Relaxed structures from a DFT study of one Kr atom in amorphous Ta2O5

They can include metastable forms, forms that only their symmetry keeps from distorting, and reference structures, such as a clean host or a free molecule. Many lattices were held, and may come from another functional. Learned potentials proposed many of the starting structures, and made any amorphous part.

A cell of the film with one added Kr (1 Kr, 75 O and 30 Ta atoms), relaxed in r2SCAN+rVV10:
106
Lattice="10.9757 0.3254 0.1783 0.3258 10.6961 0.3065 0.1779 0.3026 11.4036" pbc="T T T"
O 7.269 2.058 0.342
O 1.139 4.728 0.393
O 1.579 10.724 0.399
O 10.715 2.69 0.489
O 10.236 7.084 0.928
O 3.689 4.798 1.143
O 7.158 6.755 1.323
O 6.633 10.001 1.287
Ta 5.52 5.167 1.402
O 9.585 0.893 1.636
Ta 0.637 0.985 1.634
O 4.776 1.617 1.584
O 1.994 7.178 1.581
O 1.826 2.399 1.843
Kr 8.847 4.516 1.796
Ta 5.835 8.413 1.819
Ta 2.124 4.266 2.134
O 4.068 8.96 2.112
O 6.172 3.924 2.657
O 0.314 4.816 2.705
O 4.981 6.529 2.687
O 1.797 10.171 2.88
O 7.039 1.313 3.003
Ta 2.4 8.414 2.974
O 3.623 3.418 3.326
Ta 5.157 1.919 3.414
Ta 8.784 1.014 3.46
O 10.863 1.43 3.646
O 0.732 7.634 3.753
O 6.245 8.386 3.762
O 8.848 2.949 3.902
O 2.277 5.271 3.865
O 9.078 9.837 4.206
O 5.391 10.799 4.229
Ta 0.263 5.91 4.257
O 3.385 7.82 4.445
Ta 7.455 4.006 4.511
O 9.343 5.768 4.522
O 6.841 5.892 4.695
Ta 4.938 6.652 4.701
O 1.294 2.749 4.803
O 6.181 2.787 4.946
O 3.845 1.991 5.051
Ta 2.834 3.77 5.163
Ta 0.205 1.177 5.433
Ta 6.132 9.423 5.421
O 9.167 1.007 5.451
O 4.246 5.148 5.549
O 0.954 5.207 5.926
O 7.888 8.306 5.926
Ta 8.379 6.455 6.11
O 10.231 7.508 6.139
O 5.371 7.773 6.107
Ta 9.451 9.709 6.116
O 11.27 10.138 6.106
O 8.198 4.235 6.235
O 1.819 0.652 6.303
O 7.327 10.63 6.306
O 4.64 10.041 6.524
Ta 3.637 0.98 6.653
O 10.507 2.71 6.858
O 3.027 3.147 7.075
O 6.901 6.192 7.319
O 5.342 1.686 7.494
O 2.283 6.655 7.512
O 9.42 5.776 7.645
Ta 0.35 6.201 7.57
O 8.186 2.088 7.746
Ta 6.932 0.729 7.913
Ta 9.263 3.709 7.939
O 9.019 10.149 8.067
O 0.253 4.288 8.292
O 10.822 8.282 8.399
O 3.224 1.041 8.583
O 4.615 4.717 8.681
O 6.239 9.663 8.767
O 7.627 4.207 8.935
O 4.918 7.162 8.933
O 0.616 10.784 8.877
Ta 3.501 2.994 9.01
Ta 6.432 5.608 9.048
Ta 3.225 6.19 9.055
O 3.14 9.375 9.347
Ta 10.26 9.663 9.546
O 0.899 6.204 9.609
O 9.86 3.021 9.716
O 2.495 4.478 9.713
O 6.859 0.921 9.78
O 1.709 2.323 9.784
O 7.586 6.872 9.862
Ta 4.944 8.976 9.871
Ta 2.098 10.888 9.943
Ta 0.483 4.062 10.24
O 4.705 2.542 10.36
O 9.081 8.654 10.619
O 0.827 8.859 10.608
O 9.78 5.427 10.663
O 3.052 7.107 10.657
O 9.694 11.106 10.812
O 6.131 5.126 11.048
O 4.824 10.608 10.976
Ta 9.191 2.033 11.258
Ta 5.75 1.211 11.353
Ta 8.766 6.935 11.355
Ta 1.18 7.152 11.391
O 5.475 8.074 11.46

A cell of the film (75 O and 30 Ta atoms), relaxed in r2SCAN+rVV10:
105
Lattice="10.9757 0.3254 0.1783 0.3258 10.6961 0.3065 0.1779 0.3026 11.4036" pbc="T T T"
O 1.234 4.633 0.337
O 7.298 2.112 0.374
O 10.74 2.609 0.502
O 1.719 10.698 0.455
O 10.312 6.973 1.07
O 3.74 4.824 1.209
Ta 5.621 5.248 1.338
O 7.424 6.24 1.313
O 6.598 10.096 1.373
O 2.018 7.13 1.535
O 9.602 0.834 1.607
Ta 0.638 0.968 1.618
O 4.824 1.696 1.59
O 1.937 2.3 1.81
Ta 5.53 8.645 1.883
Ta 2.176 4.177 2.064
O 3.809 9.162 2.114
O 6.246 4.008 2.592
O 0.278 4.547 2.621
O 5.029 6.644 2.595
O 1.48 10.044 2.927
O 7.033 1.281 3.003
Ta 2.167 8.326 2.986
O 3.693 3.373 3.326
Ta 8.808 1.104 3.401
Ta 5.22 1.944 3.433
O 8.807 3.14 3.403
O 10.872 1.597 3.619
O 0.555 7.482 3.697
O 6.113 8.431 3.736
O 2.238 5.175 3.812
O 9.083 9.902 4.165
O 5.346 10.813 4.228
Ta 7.551 4.113 4.344
Ta 11.163 6.024 4.27
O 3.279 7.762 4.367
O 9.263 5.859 4.463
Ta 4.899 6.676 4.636
O 6.783 5.923 4.669
O 1.324 2.795 4.849
O 6.296 2.874 4.861
O 3.956 2.007 5.101
Ta 2.914 3.728 5.128
O 9.139 1.159 5.348
Ta 0.206 1.167 5.39
Ta 6.083 9.456 5.425
O 4.181 5.209 5.545
O 7.755 8.336 5.81
O 0.72 5.344 5.895
O 8.328 4.227 6.109
Ta 8.298 6.501 6.118
O 5.275 7.783 6.057
Ta 9.358 9.731 6.061
O 11.184 10.191 6.056
O 1.861 0.586 6.179
O 9.976 7.705 6.346
O 7.339 10.644 6.302
O 4.694 10.048 6.63
Ta 3.618 0.983 6.684
O 10.586 2.631 6.9
O 3.024 3.098 7.072
O 6.867 6.178 7.302
O 5.341 1.673 7.544
O 9.359 5.789 7.649
O 2.194 6.571 7.587
O 8.217 2.07 7.665
Ta 11.199 6.61 7.774
Ta 6.954 0.756 7.922
Ta 9.309 3.699 7.862
O 9.035 10.123 8.079
O 11.059 8.401 8.417
O 11.143 4.613 8.473
O 3.172 1.015 8.596
O 4.687 4.637 8.621
O 6.35 9.642 8.828
O 7.68 4.117 8.901
Ta 3.412 6.155 8.91
O 0.696 10.756 8.935
Ta 3.465 2.987 9.018
O 5.077 7.148 9.01
Ta 6.533 5.534 9.09
O 3.285 9.287 9.428
O 2.429 4.555 9.5
Ta 10.246 9.659 9.571
O 9.901 2.935 9.652
O 6.9 1.002 9.787
O 0.379 6.139 9.757
O 1.726 2.357 9.858
O 7.762 6.696 9.895
Ta 5.095 8.961 9.958
Ta 2.159 10.761 10.006
Ta 0.48 4 10.231
O 4.652 2.496 10.376
O 2.937 6.909 10.513
O 9.246 8.496 10.601
O 0.926 8.886 10.666
O 9.697 11.095 10.835
O 6.005 5.071 10.958
O 4.937 10.543 11.046
O 9.661 4.988 11.119
Ta 9.217 2.062 11.238
Ta 1.151 7.125 11.339
Ta 5.822 1.293 11.394
Ta 8.944 6.702 11.429
O 5.612 7.975 11.6

A cell of the film with one added Kr (1 Kr, 75 O and 30 Ta atoms), relaxed in r2SCAN+rVV10:
106
Lattice="11.6248 -0.4066 0.183 -0.3969 11.5827 -0.0749 0.1841 -0.0758 10.8159" pbc="T T T"
O 0.294 11.389 0.053
O 0.508 7.691 0.349
O 3.878 11.423 0.317
O 11.043 4.957 0.44
Ta 4.916 7.604 0.504
O 7.229 4.034 0.588
O 4.275 4.067 0.867
O 9.794 9.298 0.894
O 1.492 3.745 1.114
O 5.762 6.033 1.064
O 3.059 7.364 1.071
Ta 10.703 -0.37 1.262
Ta 10.298 7.601 1.276
O 3.259 1.932 1.423
O 9.365 3.515 1.389
O 2.152 9.958 1.665
Ta 11.321 3.309 1.769
O 11.12 1.445 1.852
O 8.99 6.373 2.045
Ta 1.646 8.179 2.079
O 5.188 8.492 2.145
Ta 3.459 0.05 2.197
O 5.939 2.533 2.33
Ta 7.653 3.235 2.37
O 7.164 10.812 2.432
Ta 4.197 3.27 2.742
O 11.351 7.95 2.786
O 1.544 6.338 2.925
O 9.832 10.815 2.994
O 4.425 10.803 3.103
O 8.474 1.795 3.295
O 2 0.439 3.369
Ta 5.98 9.661 3.391
O 11.435 3.851 3.496
O 7.684 4.639 3.511
O 7.561 8.312 3.456
O 4.172 1.598 3.759
O 2.477 3.457 3.824
O 4.825 4.674 3.823
Ta 8.716 0.029 3.886
Ta 8.055 6.578 3.883
O 1.887 8.793 3.98
Ta 1.453 5.077 4.245
O 6.957 10.819 4.916
Ta 2.66 1.377 5.016
O 9.477 6.579 5.045
O 6.555 6.381 5.058
O 5.486 8.915 5.122
O 2.921 5.788 5.214
O 9.817 0.465 5.352
O 0.929 2.059 5.437
Ta 1.258 9.546 5.543
O 0.213 5.52 5.609
Ta 4.823 5.723 5.555
O 2.236 11.218 5.67
O 11.261 10.325 6.046
O 8.6 9.247 6.276
O 3.873 2.056 6.415
O 11.403 7.916 6.371
Ta 6.673 9.514 6.548
Ta 11.153 0.796 6.639
O 7 2.345 6.72
O 5.085 4.355 6.688
Ta 10.449 6.038 6.713
O 2.408 8.765 6.756
O 9.08 4.741 6.924
O 4.474 7.023 6.987
O 10.127 2.296 7.17
Ta 10.154 9.243 7.396
O 7.133 11.053 7.533
Ta 5.301 2.578 7.617
O 4.95 9.772 7.637
O 1.014 0.835 7.753
Ta 8.451 3.1 7.791
O 6.896 7.995 7.812
O 9.537 7.355 7.855
O 10.158 -0.342 7.97
Ta 3.674 8.274 8.084
O 11.533 5.646 8.401
O 0.074 9.903 8.485
O 5.248 0.941 8.598
O 6.73 3.703 8.742
O 2.815 10.424 8.822
O 8.412 1.599 9.039
O 2.298 7.333 9.039
O 8.911 9.383 9.118
Ta 1.198 11.317 9.069
Ta 8.554 -0.243 9.218
O 4.435 3.444 9.291
Ta 7.992 7.652 9.293
O 9.379 3.975 9.354
Ta 4.755 10.861 9.484
O 4.9 6.226 9.641
O 2.057 4.628 9.695
Ta 0.995 6.146 9.703
O 2.517 1.496 9.767
Kr 11.413 2.226 9.786
O 7.574 5.784 9.806
O 4.477 8.827 9.874
O 6.548 10.835 10.07
Ta 5.811 4.738 10.259
O 9.699 6.811 10.377
Ta 2.986 3.05 10.609
O 6.904 8.193 10.681
Ta 9.121 4.936 10.844
O 9.565 0.05 10.921

A cell of the film with one added Kr (1 Kr, 75 O and 30 Ta atoms), relaxed in r2SCAN+rVV10:
106
Lattice="11.6248 -0.4066 0.183 -0.3969 11.5827 -0.0749 0.1841 -0.0758 10.8159" pbc="T T T"
O 0.814 2.989 0.018
O 0.363 11.552 0.141
O 9.448 0.077 0.165
O 0.572 7.731 0.3
O 11.048 5.003 0.366
O 4.292 -0.052 0.462
Ta 4.902 7.587 0.493
O 7.236 4.009 0.557
O 4.111 4.101 0.845
O 3.027 7.333 0.95
O 10.048 9.286 1.048
O 5.723 5.991 1.064
Ta 10.381 7.525 1.276
Ta 10.75 -0.318 1.373
O 3.011 2.027 1.443
Ta 11.326 3.27 1.504
O 9.376 3.556 1.463
O 2.175 9.949 1.656
O 9.005 6.328 2.028
O 10.992 1.48 2.071
Ta 1.731 8.158 2.106
Ta 3.435 0.055 2.247
O 5.836 2.585 2.216
O 5.103 8.465 2.154
Ta 7.581 3.2 2.317
O 7.169 10.705 2.479
O 0.656 4.557 2.599
O -0.143 7.896 2.631
Ta 4.128 3.315 2.72
O 4.384 10.768 3.136
O 9.814 10.778 3.078
O 8.252 1.654 3.191
O 2.241 6.626 3.277
O 1.99 0.431 3.44
O 7.552 4.622 3.436
O 7.517 8.251 3.438
Ta 5.949 9.608 3.408
O 4.162 1.593 3.68
O 4.733 4.727 3.814
O 2.499 3.402 3.933
Ta 8.036 6.535 3.868
Ta 8.693 -0.001 3.953
O 1.728 9.048 3.959
Ta 1.652 5.203 4.279
Kr 10.053 3.361 4.559
Ta 2.679 1.457 5.032
O 6.908 10.816 4.953
O 6.564 6.35 5.058
O 9.424 6.558 5.074
O 5.502 8.879 5.154
O 9.769 0.542 5.412
O 0.227 5.728 5.374
O 0.941 2.049 5.554
O 2.932 5.436 5.618
Ta 4.863 5.677 5.625
Ta 1.24 9.66 5.595
O 2.207 11.333 5.796
O 11.241 10.403 6.131
O 8.606 9.259 6.303
O 3.971 2.096 6.389
O 11.397 7.986 6.415
Ta 6.676 9.532 6.579
Ta 11.147 0.807 6.745
O 5.317 4.353 6.726
Ta 10.484 6.087 6.734
O 2.463 8.793 6.688
O 7.113 2.328 6.801
O 4.507 7.043 6.971
O 9.167 4.757 7.067
O 10.182 2.296 7.36
Ta 10.136 9.267 7.454
Ta 5.378 2.551 7.64
O 4.962 9.827 7.642
O 7.164 11.049 7.588
O 6.894 8.013 7.847
Ta 8.515 3.097 7.929
O 9.541 7.361 7.874
O 10.106 -0.362 8.014
O 0.858 0.97 8.004
Ta 3.703 8.328 8.042
O 0.009 6.051 8.132
O 0.084 9.948 8.534
O 5.331 0.914 8.601
O 6.759 3.671 8.823
O 2.811 10.392 8.87
O 2.323 7.401 8.977
O 8.406 1.583 9.171
O 8.928 9.36 9.196
Ta 1.197 11.352 9.152
Ta 8.542 -0.256 9.296
O 4.432 3.435 9.264
Ta 7.984 7.646 9.322
O 9.507 3.888 9.478
Ta 4.714 10.884 9.543
O 2.822 1.382 9.607
O 4.951 6.231 9.605
Ta 1.055 6.212 9.678
O 7.608 5.761 9.811
O 2.188 4.793 9.88
O 4.508 8.844 9.875
O 6.522 10.811 10.113
Ta 5.767 4.718 10.267
O 9.714 6.836 10.392
Ta 2.92 2.948 10.535
O 6.913 8.164 10.729
Ta 9.122 4.954 10.871

A cell of the film with one added Kr (1 Kr, 75 O and 30 Ta atoms), relaxed in r2SCAN+rVV10:
106
Lattice="11.6248 -0.4066 0.183 -0.3969 11.5827 -0.0749 0.1841 -0.0758 10.8159" pbc="T T T"
O 0.293 11.284 0.098
O 0.45 7.743 0.343
O 3.85 11.424 0.262
O 11.058 4.929 0.449
Ta 4.884 7.591 0.487
O 7.233 4.022 0.572
O 4.28 4.074 0.867
O 9.656 9.342 0.931
O 5.758 6.029 1.031
O 3.031 7.35 1.075
Ta 10.685 -0.343 1.22
O 1.525 3.774 1.206
Ta 10.225 7.66 1.282
O 3.26 1.927 1.384
O 9.361 3.567 1.452
O 11.136 1.516 1.569
O 2.187 9.936 1.656
Ta 11.336 3.36 1.78
Ta 3.49 0.045 2.15
O 8.986 6.384 2.057
Ta 1.611 8.192 2.065
O 5.196 8.477 2.118
O 5.932 2.518 2.305
Ta 7.631 3.254 2.371
O 7.215 10.796 2.416
Ta 4.183 3.25 2.721
O 1.396 6.301 2.813
O 11.318 8.036 2.756
O 4.467 10.803 3.037
O 9.886 10.973 2.984
O 2.017 0.387 3.328
O 8.463 1.821 3.298
O 7.572 8.314 3.444
Ta 6.001 9.649 3.36
O 7.652 4.655 3.518
O 11.45 3.728 3.559
O 4.163 1.555 3.695
O 4.87 4.638 3.794
Ta 8.706 0.062 3.887
O 2.503 3.463 3.852
Ta 8.049 6.578 3.888
O 1.844 8.746 3.978
Ta 1.449 5.11 4.194
O 6.93 10.814 4.888
Ta 2.66 1.309 4.964
O 2.967 5.928 4.995
O 6.542 6.402 5.064
O 9.448 6.581 5.062
O 5.462 8.91 5.083
O 0.884 1.88 5.329
O 9.727 0.462 5.405
O 0.205 5.664 5.511
Ta 4.824 5.704 5.488
Ta 1.232 9.514 5.547
O 2.221 11.175 5.665
O 11.248 10.316 6.055
O 3.962 1.935 6.341
O 8.562 9.225 6.254
O 11.374 7.92 6.39
Ta 6.649 9.507 6.513
Ta 11.122 0.788 6.65
O 5.031 4.317 6.632
O 7.03 2.349 6.715
Ta 10.441 6.043 6.73
O 2.383 8.738 6.766
O 9.09 4.733 6.964
O 4.441 6.952 6.965
O 10.163 2.311 7.216
Kr 1.882 3.935 7.186
Ta 10.116 9.244 7.39
O 7.065 11.034 7.514
Ta 5.315 2.563 7.57
O 4.886 9.746 7.603
O 0.883 0.916 7.834
Ta 8.475 3.081 7.825
O 9.501 7.356 7.846
O 6.848 7.988 7.798
O 10.082 -0.376 7.928
Ta 3.678 8.218 8.055
O 11.516 5.664 8.399
O 0.024 9.934 8.487
O 5.244 0.949 8.595
O 6.722 3.702 8.732
O 2.766 10.54 8.802
O 8.353 1.572 9.03
O 2.269 7.349 9.039
O 8.874 9.36 9.112
Ta 1.129 11.354 9.097
Ta 8.513 -0.268 9.203
O 4.399 3.421 9.281
Ta 7.954 7.63 9.265
O 9.469 3.867 9.409
Ta 4.727 10.85 9.429
O 4.896 6.212 9.611
Ta 0.946 6.215 9.737
O 2.258 1.607 9.821
O 7.604 5.75 9.783
O 2.033 4.724 9.858
O 4.432 8.814 9.85
O 6.514 10.809 10.056
Ta 5.798 4.719 10.243
O 9.715 6.794 10.382
Ta 2.946 3.092 10.626
O 6.873 8.171 10.653
O 9.585 0.065 10.829
Ta 9.137 4.906 10.833

A cell of the film with one added Kr (1 Kr, 75 O and 30 Ta atoms), relaxed in r2SCAN+rVV10:
106
Lattice="11.3872 -0.148 0.0195 -0.149 11.5945 -0.032 0.0188 -0.0316 11.5878" pbc="T T T"
O 1.099 0.965 0.127
O 10.599 3.264 0.061
O 8.216 4.231 0.064
Ta 2.937 8.619 0.132
O 10.369 6.238 0.237
O 7.46 10.574 0.399
Ta 6.432 5.003 0.53
O 4.805 8.781 0.484
O 2.48 10.389 0.507
O 1.046 8.064 0.724
Ta 9.789 4.786 1.14
O 9.672 8.705 1.135
O 1.603 3.328 1.321
O 8.694 2.259 1.621
O 5.431 6.173 1.596
O 3.67 1.015 1.713
O 6.301 3.486 1.67
Ta 8.294 9.768 1.834
O 7.024 8.373 1.994
O 3.134 8.04 2.168
Ta 5.159 7.983 2.277
O 9.777 11.075 2.393
O 10.952 4.242 2.525
O 8.57 5.406 2.521
O 1.814 5.917 2.784
Ta 1.191 7.792 2.766
O 0.693 9.704 2.756
O 6.582 0.79 3.021
Ta 7.29 2.452 2.971
Ta 1.415 4.131 2.962
O 10.802 6.954 3.061
O 1.337 0.773 3.23
O 5.011 9.767 3.189
O 3.188 3.25 3.335
Ta 3.074 1.436 3.531
O 7.728 10.313 3.634
Ta 11.191 10.977 3.555
O 5.444 7.287 4.097
Ta 9.399 6.209 4.217
O 8.713 2.316 4.267
O 6.193 3.37 4.321
Ta 6.041 10.824 4.274
O 4.546 0.498 4.392
O 0.672 3.107 4.458
O 8.271 7.75 4.517
O 1.538 8.064 4.621
O 9.949 4.541 5.031
O 11.055 9.808 5.125
O 10.623 0.578 5.217
Ta 10.33 2.678 5.189
O 7.627 5.556 5.164
O 2.799 1.653 5.5
Ta 6.666 7.324 5.526
Kr 2.836 5.146 5.576
O 10.524 6.954 5.647
O 6.197 9.297 5.596
Ta 6.325 4.243 5.978
O 6.033 0.029 6.194
Ta 0.47 8.272 6.209
Ta 4.437 1.247 6.343
O 5.607 5.918 6.481
Ta 10.135 10.742 6.668
O 5.075 2.957 6.792
O 8.316 10.64 6.8
O 10.187 2.726 7.033
O 7.717 3.599 7.014
O 1.801 9.699 7.101
O 1.33 7.022 7.307
O 7.221 8.039 7.405
O 10.545 9.039 7.374
Ta 6.551 9.988 7.516
O 3.743 0.421 7.81
O 4.695 9.671 7.819
Ta 9.212 4.07 8.127
O 10.985 -0.029 8.214
O 10.937 4.925 8.308
Ta 2.953 10.227 8.405
O 2.983 5.415 8.533
O 8.281 5.736 8.59
O 6.761 0.035 8.671
Ta 1.081 5.953 8.872
O 5.513 6.934 9.121
Ta 7.515 7.317 9.391
O 0.459 2.15 9.546
O 8.901 2.964 9.517
O 6.875 9.366 9.498
O 1.979 11.422 9.656
Ta 4.262 5.811 9.817
O 0.497 7.4 9.828
O 2.914 8.933 9.805
Ta 0.198 0.254 10.032
O 9.183 7.989 10.012
O 1.38 4.773 10.413
Ta 6.413 11.162 10.436
O 11.158 9.871 10.606
O 5.268 4.458 10.742
O 4.581 11.416 10.667
O 3.03 2.338 10.773
O 9.888 0.616 10.902
O 7.19 1.299 10.984
Ta 1.231 3.024 11.026
O 7.156 6.516 11.072
O 3.309 6.667 11.102
Ta 10.71 8.117 11.167
Ta 8.883 2.132 11.308
Ta 3.082 0.563 11.563

A cell of the film with one added Kr (1 Kr, 75 O and 30 Ta atoms), relaxed in r2SCAN+rVV10:
106
Lattice="11.3872 -0.148 0.0195 -0.149 11.5945 -0.032 0.0188 -0.0316 11.5878" pbc="T T T"
O 10.639 3.242 0.021
O 1.126 0.948 0.134
O 10.398 6.183 0.203
Ta 2.933 8.592 0.177
O 7.485 10.506 0.373
Ta 6.448 4.979 0.482
O 4.801 8.773 0.516
O 2.474 10.368 0.549
O 1.046 8.004 0.749
Ta 9.783 4.743 1.11
O 9.674 8.651 1.109
O 1.725 3.406 1.299
O 8.769 2.355 1.609
O 6.301 3.424 1.572
O 5.459 6.138 1.586
O 3.695 1.021 1.686
Ta 8.313 9.725 1.821
O 7.025 8.344 2.001
O 3.13 7.985 2.197
Ta 5.171 7.934 2.278
O 9.786 11.038 2.38
O 10.975 4.211 2.477
O 8.559 5.38 2.475
Ta 1.193 7.751 2.8
O 0.678 9.656 2.767
O 6.691 0.708 2.877
Ta 7.292 2.415 2.895
Ta 1.401 4.093 2.987
O 10.8 6.909 3.037
O 1.318 0.759 3.111
O 1.834 5.869 3.07
O 5.015 9.765 3.185
Ta 3.078 1.371 3.496
Ta 11.203 10.963 3.543
O 3.126 3.199 3.556
O 7.76 10.258 3.638
O 5.403 7.273 4.097
O 8.686 2.237 4.236
O 6.249 3.382 4.223
Ta 9.361 6.192 4.183
Ta 6.077 10.815 4.225
O 4.715 0.657 4.288
O 0.623 3.065 4.448
O 8.202 7.707 4.463
O 1.527 8.089 4.638
O 9.908 4.51 4.965
O 11.074 9.807 5.137
O 10.621 0.56 5.207
Ta 10.269 2.648 5.161
O 7.598 5.534 5.184
O 2.692 1.121 5.429
Ta 6.629 7.293 5.525
O 10.447 6.975 5.597
O 6.217 9.277 5.574
Ta 6.252 4.211 5.916
O 5.992 -0.043 6.181
Ta 0.436 8.23 6.202
Ta 4.392 1.115 6.291
O 5.507 5.87 6.416
O 4.927 2.889 6.567
Ta 10.145 10.729 6.667
O 8.319 10.637 6.792
O 10.066 2.724 7.004
O 7.566 3.578 7.051
Kr 1.843 3.341 7.206
O 1.201 6.808 7.152
O 1.81 9.547 7.171
O 7.205 8 7.392
O 10.531 9.018 7.371
Ta 6.562 9.957 7.495
O 3.762 0.345 7.831
O 4.714 9.606 7.829
Ta 9.117 4.033 8.136
O 11.013 -0.063 8.22
O 10.797 4.906 8.425
Ta 2.977 10.151 8.43
O 3.019 5.675 8.509
O 8.18 5.698 8.59
O 6.747 0.017 8.656
Ta 1.047 5.906 8.818
O 5.513 7.044 9.206
Ta 7.522 7.307 9.4
O 8.857 2.871 9.495
O 6.94 9.364 9.475
O 0.458 2.099 9.572
O 1.994 11.362 9.672
O 0.549 7.368 9.786
Ta 4.251 5.905 9.852
O 2.955 8.882 9.85
Ta 0.217 0.212 10.046
O 9.228 7.937 9.981
O 1.477 4.688 10.294
Ta 6.439 11.132 10.421
O 11.187 9.822 10.621
O 3.057 2.278 10.741
O 5.28 4.493 10.678
O 4.603 11.357 10.67
O 9.908 0.566 10.927
O 7.223 1.25 11.023
Ta 1.272 2.989 11.029
O 7.195 6.522 11.093
O 3.311 6.635 11.225
Ta 10.732 8.062 11.155
Ta 8.918 2.1 11.292
Ta 3.106 0.515 11.544
O 8.248 4.185 11.579

A cell of the film with one added Kr (1 Kr, 75 O and 30 Ta atoms), relaxed in r2SCAN+rVV10:
106
Lattice="11.3872 -0.148 0.0195 -0.149 11.5945 -0.032 0.0188 -0.0316 11.5878" pbc="T T T"
Ta 3.066 0.587 0.011
O 1.097 0.97 0.157
O 10.348 6.226 0.243
Ta 2.917 8.618 0.212
O 7.513 10.548 0.393
Ta 6.429 5.035 0.506
O 4.803 8.804 0.496
O 2.464 10.394 0.576
O 1.031 8.026 0.763
Ta 9.757 4.753 1.121
O 9.702 8.714 1.141
O 1.636 3.334 1.349
O 8.772 2.464 1.606
O 6.289 3.5 1.616
O 5.466 6.217 1.609
O 3.68 1.066 1.732
Ta 8.343 9.787 1.854
O 7.077 8.387 2.013
O 3.132 8.077 2.237
Ta 5.201 8.028 2.261
O 9.852 11.084 2.408
O 10.938 4.236 2.504
O 8.505 5.363 2.491
Ta 1.144 7.76 2.805
O 0.72 9.679 2.834
O 6.741 0.804 2.873
Ta 7.323 2.515 2.928
O 1.837 5.908 2.938
Ta 1.379 4.136 2.993
O 5.185 9.917 3.048
O 10.747 6.929 3.058
O 1.373 0.8 3.235
Ta 3.127 1.511 3.549
O 3.158 3.338 3.492
Ta 11.244 11 3.6
O 7.818 10.36 3.677
O 5.358 7.412 4.104
O 8.722 2.277 4.245
Ta 9.302 6.208 4.183
Ta 6.13 10.94 4.223
O 4.787 0.872 4.326
O 6.248 3.433 4.279
O 8.179 7.763 4.439
O 0.671 3.19 4.541
O 1.339 7.935 4.687
O 9.868 4.537 4.976
Kr 3.126 10.008 4.967
O 10.635 0.599 5.237
Ta 10.302 2.693 5.194
O 7.561 5.609 5.189
O 11.083 9.832 5.196
O 2.746 1.476 5.492
Ta 6.608 7.38 5.513
O 6.223 9.376 5.557
O 10.325 6.956 5.674
Ta 6.233 4.288 5.95
O 5.985 0.036 6.209
Ta 0.307 8.2 6.276
Ta 4.405 1.243 6.357
O 5.475 5.959 6.391
O 4.958 2.997 6.725
Ta 10.103 10.76 6.696
O 8.278 10.727 6.829
O 10.088 2.763 7.028
O 7.6 3.661 7.033
O 1.156 6.813 7.214
O 7.165 8.071 7.382
O 10.38 9.026 7.389
O 1.648 9.51 7.356
Ta 6.503 10.025 7.497
O 3.699 0.374 7.812
O 4.662 9.644 7.82
Ta 9.12 4.08 8.149
O 10.995 -0.048 8.241
O 10.849 4.858 8.469
O 2.961 5.481 8.496
Ta 2.919 10.186 8.469
O 8.228 5.765 8.591
O 6.695 0.054 8.704
Ta 1.043 5.91 8.881
O 5.489 6.955 9.122
Ta 7.484 7.356 9.391
O 8.803 2.907 9.489
O 6.872 9.382 9.495
O 0.495 2.131 9.558
O 1.987 11.409 9.712
Ta 4.221 5.847 9.812
O 0.523 7.397 9.815
O 2.954 8.942 9.892
O 9.183 7.986 10.012
Ta 0.204 0.247 10.062
O 1.457 4.752 10.415
Ta 6.411 11.147 10.464
O 11.167 9.856 10.624
O 5.252 4.504 10.723
O 4.587 11.401 10.73
O 3.046 2.318 10.793
O 9.894 0.633 10.921
Ta 1.251 3.014 11.047
O 7.199 1.276 11.06
O 7.134 6.577 11.072
O 3.313 6.684 11.145
Ta 10.703 8.095 11.161
Ta 8.876 2.15 11.285
O 10.628 3.261 11.586
O 8.212 4.244 11.564
